Calculations on triclinic ZnIn2SeS3 [P1, triclinic] with r²SCAN+rVV10 shifted to the HSE06 gap yield a n_∞ of 2.43, a high-frequency dielectric constant of 5.90, an optical constant n at 589 nm of 2.61, a long-wavelength birefringence of 0.033, a birefringence at 589 nm of 0.057 and a direct absorption edge (α = 1 μm⁻¹) of 2.47 eV.
Calculations on monoclinic Gd3Fe4CmO12 [Pm, monoclinic] with r²SCAN+U shifted to the HSE06 gap yield a n_∞ of 2.24, a high-frequency dielectric constant of 5.00, an optical constant n at 589 nm of 2.32, a long-wavelength birefringence of 0.036, a birefringence at 589 nm of 0.042 and an Abbe coefficient of 19.
With r²SCAN shifted to the HSE06 gap, we obtain for monoclinic NaNpF5 [C2/c, monoclinic] a n_∞ of 1.43, a high-frequency dielectric constant of 2.05, an optical constant n at 589 nm of 1.44, a long-wavelength birefringence of 0.041, a birefringence at 589 nm of 0.041 and an Abbe coefficient of 66.
With r²SCAN+rVV10 shifted to the HSE06 gap, we obtain for Na2ThBr6 [Pnnm] a n_∞ of 1.78, a high-frequency dielectric constant of 3.15, an optical constant n at 589 nm of 1.81, a long-wavelength birefringence of 0.021, a birefringence at 589 nm of 0.022 and an Abbe coefficient of 32.
Calculations on triclinic GeSi15 [P-1, triclinic] with r²SCAN shifted to the HSE06 gap yield a n_∞ of 3.35, a high-frequency dielectric constant of 11.2, an optical constant n at 589 nm of 3.78, a long-wavelength birefringence of 0.001, a birefringence at 589 nm of 0.005 and a direct absorption edge (α = 1 μm⁻¹) of 2.94 eV.
With r²SCAN+U shifted to the HSE06 gap, we obtain for trigonal Na3CrCl6 [P-31c, trigonal] a n_∞ of 1.68, a high-frequency dielectric constant of 2.83, an optical constant n at 589 nm of 1.72, a long-wavelength birefringence of 0.009, a birefringence at 589 nm of 0.011 and an Abbe coefficient of 28.
Calculations on cubic Fr2KGdI6 [Fm-3m, cubic] with r²SCAN+rVV10 shifted to the HSE06 gap yield a n_∞ of 1.80, a high-frequency dielectric constant of 3.23, an optical constant n at 589 nm of 1.84, an Abbe coefficient of 26, a direct absorption edge (α = 1 μm⁻¹) of 4.19 eV and a computed excess of the optical onset over the energy gap of 0.07 eV.
With r²SCAN shifted to the HSE06 gap, we obtain for zavaritskite (bismuthyl fluoride) a n_∞ of 2.13, a high-frequency dielectric constant of 4.52, an optical constant n at 589 nm of 2.18, a long-wavelength birefringence of 0.091, a birefringence at 589 nm of 0.101 and an Abbe coefficient of 29. Measurements on it find a refractive index of 2.213 (zavaritskite, at 589 nm).
Calculations on rhombohedral SrBi2SnO6 [R3, rhombohedral] with r²SCAN shifted to the HSE06 gap yield a n_∞ of 2.21, a high-frequency dielectric constant of 4.88, an optical constant n at 589 nm of 2.30, a long-wavelength birefringence of 0.048, a birefringence at 589 nm of 0.060 and an Abbe coefficient of 18.
With r²SCAN+rVV10 shifted to the HSE06 gap, we obtain for trigonal EuAt2 [P-3m1, trigonal] a n_∞ of 2.01, a high-frequency dielectric constant of 4.05, an optical constant n at 589 nm of 2.10, a long-wavelength birefringence of 0.054, a birefringence at 589 nm of 0.089 and an Abbe coefficient of 13.
Calculations on rhombohedral Rb3PaU3Te8 [R-3m, rhombohedral] with r²SCAN+rVV10 shifted to the HSE06 gap yield a n_∞ of 2.65, a high-frequency dielectric constant of 7.03, an optical constant n at 589 nm of 2.22, a long-wavelength birefringence of 0.605, a birefringence at 589 nm of 0.397 and a direct absorption edge (α = 1 μm⁻¹) of 1.12 eV.
Calculations on cubic Cs4SrPb3F12 [Im-3m, cubic] with r²SCAN shifted to the HSE06 gap + spin-orbit coupling yield a n_∞ of 1.65, a high-frequency dielectric constant of 2.74, an optical constant n at 589 nm of 1.69, an Abbe coefficient of 25, a direct absorption edge (α = 1 μm⁻¹) of 3.73 eV and a computed excess of the optical onset over the energy gap of 0.05 eV.
With r²SCAN+U shifted to the HSE06 gap, we obtain for monoclinic Na3NiGa2O6 [C2/m, monoclinic] a n_∞ of 1.97, a high-frequency dielectric constant of 3.86, an optical constant n at 589 nm of 2.08, a long-wavelength birefringence of 0.288, a birefringence at 589 nm of 0.406 and a direct absorption edge (α = 1 μm⁻¹) of 2.39 eV.
With r²SCAN shifted to the HSE06 gap, we obtain for NaRaSc(BO3)2 [R-3] a n_∞ of 1.73, a high-frequency dielectric constant of 3.00, an optical constant n at 589 nm of 1.75, a long-wavelength birefringence of 0.058, a birefringence at 589 nm of 0.062 and an Abbe coefficient of 51.
With r²SCAN+U+rVV10 shifted to the HSE06 gap, we obtain for monoclinic Co(H2PO4)2·2H2O [P2_1/c, monoclinic] a n_∞ of 1.58, a high-frequency dielectric constant of 2.50, an optical constant n at 589 nm of 1.59, a long-wavelength birefringence of 0.052, a birefringence at 589 nm of 0.053 and an Abbe coefficient of 77.
With r²SCAN+rVV10 shifted to the HSE06 gap, we obtain for tetragonal Ba2Ca2Sb2S [I4/mmm, tetragonal] a n_∞ of 2.89, a high-frequency dielectric constant of 8.34, an optical constant n at 589 nm of 3.52, a long-wavelength birefringence of 0.161, a birefringence at 589 nm of 0.107 and a direct absorption edge (α = 1 μm⁻¹) of 1.12 eV.
Calculations on monoclinic RbNpVO6 [C2, monoclinic] with r²SCAN shifted to the HSE06 gap yield a n_∞ of 1.78, a high-frequency dielectric constant of 3.16, an optical constant n at 589 nm of 1.81, a long-wavelength birefringence of 0.165, a birefringence at 589 nm of 0.178 and an Abbe coefficient of 33.
With r²SCAN shifted to the HSE06 gap, we obtain for tetragonal Ba2IrO4 [P4/mmm, tetragonal] a n_∞ of 2.08, a high-frequency dielectric constant of 4.34, an optical constant n at 589 nm of 2.21, a long-wavelength birefringence of 0.169, a birefringence at 589 nm of 0.202 and a direct absorption edge (α = 1 μm⁻¹) of 2.41 eV.
Calculations on monoclinic NaCaMgFeSi4O12 [C2, monoclinic] with r²SCAN+U shifted to the HSE06 gap yield a n_∞ of 1.70, a high-frequency dielectric constant of 2.89, an optical constant n at 589 nm of 1.72, a long-wavelength birefringence of 0.033, a birefringence at 589 nm of 0.036 and an Abbe coefficient of 43.
With r²SCAN+rVV10 shifted to the HSE06 gap, we obtain for rhombohedral PuHCl2 [R3m, rhombohedral] a n_∞ of 1.96, a high-frequency dielectric constant of 3.84, an optical constant n at 589 nm of 2.02, a long-wavelength birefringence of 0.171, a birefringence at 589 nm of 0.224 and an Abbe coefficient of 15.
With r²SCAN shifted to the HSE06 gap, we obtain for tetragonal NH4LaCl4 [I4_1/a, tetragonal] a n_∞ of 1.71, a high-frequency dielectric constant of 2.94, an optical constant n at 589 nm of 1.74, a long-wavelength birefringence of 0.005, a birefringence at 589 nm of 0.007 and an Abbe coefficient of 43.
Calculations on orthorhombic Na3AsOS3 [Cmc2_1, orthorhombic] with r²SCAN shifted to the HSE06 gap yield a n_∞ of 1.93, a high-frequency dielectric constant of 3.74, an optical constant n at 589 nm of 2.00, a long-wavelength birefringence of 0.176, a birefringence at 589 nm of 0.211 and an Abbe coefficient of 19.
Calculations on LuBiV2O8 [I-4m2] with r²SCAN shifted to the HSE06 gap + spin-orbit coupling yield a n_∞ of 2.22, a high-frequency dielectric constant of 4.91, an optical constant n at 589 nm of 2.30, a long-wavelength birefringence of 0.196, a birefringence at 589 nm of 0.221 and an Abbe coefficient of 19.
Calculations on rhombohedral AgCuF6 [R-3, rhombohedral] with r²SCAN shifted to the HSE06 gap yield a n_∞ of 2.25, a high-frequency dielectric constant of 5.05, an optical constant n at 589 nm of 2.53, a long-wavelength birefringence of 0.087, a birefringence at 589 nm of 0.119 and a direct absorption edge (α = 1 μm⁻¹) of 3.11 eV.
Calculations on tetragonal K2HgGeTe4 [I-42m, tetragonal] with r²SCAN+rVV10 shifted to the HSE06 gap yield a n_∞ of 2.87, a high-frequency dielectric constant of 8.26, an optical constant n at 589 nm of 3.48, a long-wavelength birefringence of 0.403, a birefringence at 589 nm of 1.254 and a direct absorption edge (α = 1 μm⁻¹) of 1.35 eV.
Calculations on RbCuMnTe2 [I-4m2] with r²SCAN+rVV10 shifted to the HSE06 gap yield a n_∞ of 2.53, a high-frequency dielectric constant of 6.41, an optical constant n at 589 nm of 2.78, a long-wavelength birefringence of 0.119, a birefringence at 589 nm of 0.188 and a direct absorption edge (α = 1 μm⁻¹) of 2.62 eV.
With r²SCAN shifted to the HSE06 gap, we obtain for tetragonal BaSnN2 [I-42d, tetragonal] a n_∞ of 2.43, a high-frequency dielectric constant of 5.89, an optical constant n at 589 nm of 2.59, a long-wavelength birefringence of 0.152, a birefringence at 589 nm of 0.130 and a direct absorption edge (α = 1 μm⁻¹) of 2.56 eV.
Calculations on orthorhombic FrLa2CuS4 [Cmcm, orthorhombic] with r²SCAN+rVV10 shifted to the HSE06 gap yield a n_∞ of 2.36, a high-frequency dielectric constant of 5.56, an optical constant n at 589 nm of 2.52, a long-wavelength birefringence of 0.122, a birefringence at 589 nm of 0.174 and a direct absorption edge (α = 1 μm⁻¹) of 3.18 eV.
Calculations on tetragonal Li2BeGeSe4 [I-4, tetragonal] with r²SCAN shifted to the HSE06 gap yield a n_∞ of 2.35, a high-frequency dielectric constant of 5.54, an optical constant n at 589 nm of 2.50, a long-wavelength birefringence of 0.028, a birefringence at 589 nm of 0.047 and an Abbe coefficient of 11.
Calculations on tetragonal GdDyCu2O2Se2 [P4mm, tetragonal] with r²SCAN shifted to the HSE06 gap yield a n_∞ of 2.61, a high-frequency dielectric constant of 6.80, an optical constant n at 589 nm of 2.80, a long-wavelength birefringence of 0.083, a birefringence at 589 nm of 0.135 and a direct absorption edge (α = 1 μm⁻¹) of 2.47 eV.
Calculations on monoclinic Na2MgMnO4 [P2/m, monoclinic] with r²SCAN+U shifted to the HSE06 gap yield a n_∞ of 2.01, a high-frequency dielectric constant of 4.02, an optical constant n at 589 nm of 2.09, a long-wavelength birefringence of 0.205, a birefringence at 589 nm of 0.240 and an Abbe coefficient of 16.
Calculations on orthorhombic BaCuScTe3 [Cmcm, orthorhombic] with r²SCAN+rVV10 shifted to the HSE06 gap yield a n_∞ of 3.00, a high-frequency dielectric constant of 9.03, an optical constant n at 589 nm of 3.67, a long-wavelength birefringence of 0.200, a birefringence at 589 nm of 0.803 and a direct absorption edge (α = 1 μm⁻¹) of 1.28 eV.